Formula  Symmetry  System  Theory  Electron effective mass [m_0]
GeSi2N4  Pm  at 3 GPa  LDA  0.54
GeSi₂  P3̄m1  -  PBEsol  0.27